corundum (Al2O3), (Cl_O–Ga_Al) defect complex, charge +2, spin 1/2, about C1 symmetry, nucleus: O with 3 Al at 1.87 to 2.04 Å and 1 Ga at 2.11 Å, 2.64 Å from the atom with the most spin; hybrid DFT (HSE06); ¹⁷O A_iso: -3.88 MHz; uniaxial hyperfine constant b of the oxygen-17 nucleus (A∥ = a + 2b): -4.98 MHz; Voronoi spin population of the atom: 0.026 electrons; s-orbital spin population in the atom's PAW sphere: 0.001 electrons; p contribution to the site's PAW-sphere spin magnetisation: 0.024 electrons
Ru(0001)-(2×2) with 0.25 ML of O in hcp sites, C atom (bonded to 2 H, N and C; C-N 1.40 Å, C-C 1.52 Å; one of 3 alike) of intact adsorbed Hf(NEt2)4, coverage 0.57 per nm²; r²SCAN ΔSCF on r²SCAN+rVV10 geometries (remark: its lab check passed, but had no case like this); C 1s binding energy (referenced to the Fermi level, calibrated to one measured line): 285.14 eV
reaction Hf(Cp)* + H* → Hf* + CpH* on Hf/N-terminated HfN(100); rev-vdW-DF2 (remark: this method puts whole depositions too far uphill); reaction energy for separately adsorbed reactants and products: 1.70 eV
Ge(111), with one F on each top Ge atom, etch step H(g) → H (on the site's neighbour Ge), with the surface's Ge-Ge parted (the first reaction of H• near the Ge-Ge back bond of (*Ge)2GeF2; once the site has reacted with 1 F2), 1.25 nm² cell; r²SCAN+rVV10 (remark: an adsorbed atom starts beneath the surface); change in outward dipole moment per cell from the initial surface to the adsorbed products: 0.13 e Å
3C-CSi in #216, Fe_Si, 3C polytype, charge +1, spin 1/2, about D2d symmetry, nucleus: C with 1 Fe at 1.89 Å and 3 Si at 1.91 to 1.92 Å, 1.89 Å from the atom with the most spin, mean of 4 alike; r²SCAN on HSE06 geometries (remark: the ground state is unsure; may be spin-contaminated; in a test radical the isotropic part was over 25% off the all-electron value); isotropic ¹³C hyperfine coupling constant: -22.0 MHz; b(¹³C) (where A∥ = a + 2b): -4.70 MHz
cyclic surface species [C(CH2CH3)CH2CH2CH2CH2] on the Al termination of Ni2Al3(10-11); rev-vdW-DF2; adsorbate net charge from Bader charge analysis: -0.81 e; work function change upon adsorption at one adsorbate per 1.21 nm²: -0.23 eV; top harmonic vibrational frequency of the adsorbed species: 3008 cm⁻¹
a 5-atom Ni cluster on bare wurtzite ZnO(10-10), lowest form found, unreacted with the surface; r²SCAN+rVV10 (remark: this method missed its lab check; the intact adatom is only metastable); per-atom dissociation energy of the supported cluster into isolated adatoms: 0.85 eV
amorphous indium gallium zinc oxide with an atomic ratio of In:Ga:Zn = 1:2:1, O atom (neighbours In at 2.12 Å (which has 5 O), In at 2.18 Å (5 O), In at 2.19 Å (5 O), In at 2.23 Å (6 O); 2.71 Å from the defect) at an O vacancy (charge +2; the missing O was bonded to 2 In, 1 Ga and 1 Zn; nearest metals In at 2.3 Å, In at 2.5 Å, Ga at 2.5 Å, Zn at 2.5 Å and In at 3.3 Å); LAK with a full core hole on r²SCAN geometries (remark: such values missed their lab check; a learned potential made the glass); O K-edge XAS onset shift vs. the same atom in the defect-free structure: -0.51 eV; O K-edge XAS spectral centroid relative to that of the same atom in the absence of the defect: -0.06 eV
zinc-blende ZnSe in F-43m, Au on Zn's site, net spin 1 μB at charge 0 and 0 μB at charge -1; HISS + one-dimensional multiphonon theory with HSE06 coupling (remark: from an extrapolated curve; other routes probably dominate; such values missed their lab check badly, and real capture can be far faster); direct MPE hole capture cross section at 300 K (initial charge -1): 9.1e-19 cm²
first transition state in the aqueous oxidation of the Si-Si bond of Si(SiH3)(SnH3)(OH)-SiH3 (a cluster model of SiGeSn) by H2O2, 3 further explicit waters, etchant at 1 mol/L, multistep oxidation; at this point: Si-O forms and H transfer; B3LYP-D4/C-PCM; r(Si–Si_leaving): 2.342 Å; magnitude of the imaginary wavenumber: 562 cm⁻¹; d(Si–O) of the forming bond: 2.005 Å; angle θ between the incipient bond and the bond to the leaving group (LG): 92 deg
O vacancy with 2 N in place of 2 O beside it near the interface of HfO2 on Si(001), 0.3 Å into the amorphous HfO2 from interface 1, the upper (001) face of Si against HfO2; HISS (remark: one site in one model; the defect moves or rebonds away from this site; a nearby site is lower; includes a wider rearrangement of the stack; not checked against measurements); passivation reaction energy (negative if exothermic) exchanging atoms with N2 molecules and O2 molecules at a Fermi level at mid-gap of Si: 4.75 eV
Zr2Al2O7 glass, one triplet O2 molecule, at one cell's lowest site, centred 0.97 Å from the nearest atom of the undisturbed glass, closest contact O to Al 2.00 Å; r²SCAN on r²SCAN+rVV10 geometries (remark: not checked against measurements; a learned potential made the glass; bonds of the glass change; the search can miss sites where the gas takes an electron or reacts); solution energy E_sol (gas-phase reference, negative = bound): 1.89 eV
free-standing (100)-cut membrane of rutile-structured GeO2 (P42/mnm) comprising 6 cationic layers, 2×2 cell, with 5 H2O taken up on each face per 51 Å² cell; r²SCAN+rVV10 (remark: not checked against measurements); layer-averaged bond length for cation layer 1 (layer 1 outermost, both faces averaged): 1.884 Å; layer-averaged bond length for cation layer 2 (layer 1 outermost, both faces averaged): 1.887 Å; layer-averaged bond length for cation layer 3 (layer 1 outermost, both faces averaged): 1.886 Å
ferroelectric Pca2_1 Hf0.5Zr0.5O2(001) film sandwiched between V(111) electrodes under short-circuit conditions, 8 cation planes thick, ordered alloy, bcc V strained to fit the film, abrupt single-domain model, polarization counted from cubic fluorite, at the interface that the polarization points away from; r²SCAN+rVV10 (remark: not checked against measurements; an electrode reconstructed); number of contacts per unit area between film Zr and electrode V atoms: 17.7 per nm²; shortest Zr(film)–V(electrode) distance: 2.93 Å; average contact length d_avg from zirconium in the film to vanadium in the electrode: 3.37 Å
α-AlF3 in R-3c, C on F's site; hybrid DFT (HSE06) (remark: an unsure finite-size correction; the host's gap may be too narrow); (5+/3+) level relative to the valence band maximum: 2.84 eV; (5+/3+) level's depth below the conduction band minimum: 7.71 eV
aqueous-phase scission of the silicon–oxygen bond in SiF3-OSiF3 (a molecular model for SiO2) by H3PO4, 3 further explicit waters, etchant at 1 mol/L, associative path; r²SCAN-D4/SMD//B3LYP-D4 (remark: this method missed its lab check); G(reactant complex) − G(separated reactants) at 25 °C: 10.6 kJ/mol; G(TS1) − G(separated reactants) for Si–O bond formation with H transfer at 25 °C: 12.1 kJ/mol; relative Gibbs energy of intermediate 1 (adduct, 25 °C, separated reactants = 0): -7.2 kJ/mol; ΔG‡(TS2) with respect to the separated reactants for Si–O bond formation at 25 °C: 13.3 kJ/mol; G(INT2, adduct) − G(separated reactants) at 25 °C: -8.5 kJ/mol; Gibbs energy ΔG at 25 °C of the third TS referenced to the separated reactants (Si–O bond rupture accompanied by 2 hydrogen transfers): 26.0 kJ/mol
cubic GaSb, Ga vacancy, charge -3; r²SCAN + T-matrix (remark: not checked against measurements; the defect's scattering is probably a little low; a charged defect's resonance can depend on the cell's size; a lower structure may have been missed; this charge state may not be the stable one); lowest-lying phonon scattering resonance frequency, phase-shift derived, sharp or broad: 2.8 THz
Al(CH3CH(CH2)CH3)3 adsorbed on Al-terminated θ-CuAl2(001) precovered with 5.5 I per nm², 1.83 nm² cell; RPBE//rev-vdW-DF2 (remark: the same calculation in rev-vdW-DF2 missed its lab check on clean surfaces; it may split as it lands; an adsorbed state may be short-lived; the search may have missed a lower arrangement of the layer; it binds differently on the clean surface); ΔΔE_ads vs. clean surface (positive = weaker binding): 0.35 eV
otherwise bare InP(110), reaction C2H5* + H* → C2H6(g) (recombinative desorption) at two top atoms that face each other across a trough (In-C2H5 and P-H), 1.47 nm² cell; ωB97M-V//r²SCAN+rVV10 (remark: r2SCAN+rVV10 missed its lab check on barriers); reaction barrier: 1.36 eV; reverse barrier from the adsorbed products: 2.15 eV
wurtzite AlN, (Zn_Al–H_i) defect complex, net spin 0 μB at charge 0 and 1 μB at charge -1, in a metastable form at charge 0; DFT (r2SCAN) (remark: one charge is never the lowest (negative U); such energies were too low in their lab check); vertical photoionization energy for electron emission from charge state -1: 4.28 eV; vertical emission energy for radiative capture of a hole by the defect in charge state -1: 0.62 eV
amorphous oxide of Ga and Zn in the atomic ratio 1:2, Zn atom (bonded to 4 O; 2.64 Å from the defect) at interstitial H (charge -1; as a hydroxyl; nearest metals Ga at 2.4 Å, Ga at 2.6 Å, Zn at 2.6 Å, Zn at 2.8 Å and Zn at 3.0 Å); LAK on r²SCAN geometries (remark: such values missed their lab check; a learned potential made the glass; metals trap two of the electrons, and in HSE06 such forms are almost never as stable as charge +1); zinc-67 quadrupolar coupling C_Q: 28.5 MHz
gaseous C6F5, name: pentafluorophenyl radical; G0W0@ωB97X-D3(BJ)//ωB97X-D3(BJ) (remark: not checked against measurements); binding energy of occupied level 7 counted down from the HOMO, degenerate levels counted once: 15.4 eV; binding energy of occupied level 8 counted down from the HOMO, degenerate levels counted once: 15.6 eV; binding energy of occupied level 9 counted down from the HOMO, degenerate levels counted once: 16.3 eV; binding energy of occupied level 10 counted down from the HOMO, degenerate levels counted once: 16.9 eV; binding energy of occupied level 11 counted down from the HOMO, degenerate levels counted once: 17.5 eV; binding energy of occupied level 12 counted down from the HOMO, degenerate levels counted once: 18.2 eV
tetragonal perovskite PTO, erbium-on-lead substitution; DD-RSH-CAM (remark: this method missed its lab check on levels); ZPL for capture of a valence-band hole (initial charge state 0): 2.91 eV; reorganisation energy λ for hole capture by a centre of charge 0: 1.06 eV; average phonon energy for hole capture in charge state 0: 78 meV; HR factor S, lower limit (h⁺ capture, charge state 0): 13.7; classical energy barrier for hole capture by multiphonon emission at charge 0: 0.80 eV; emission peak energy for radiative hole capture in charge state 0: 1.85 eV
isolated Mn atom on a single MoSe2 layer; transition-state theory on HSE06//r²SCAN+rVV10 with r²SCAN+rVV10's prefactor (remark: the same calculation in r2SCAN+rVV10 missed its lab check on barriers); jump rate per path along the easiest diffusion direction at 25 °C: 6.6e+09 s⁻¹; jump rate per path along the easiest diffusion direction at 100 °C: 2.4e+10 s⁻¹; jump rate per path along the easiest diffusion direction at 250 °C: 1e+11 s⁻¹